Calculated properties

## Ag at the Σ13 (320)[001] STGB in fcc Cu, one solute atom per 0.69 nm²
r2SCAN results
remark: not checked against measurements
segregation energy to the free surface, referenced to a substitutional solute in bulk Cu, most favourable site on either fracture surface (negative favours segregation): -0.85 eV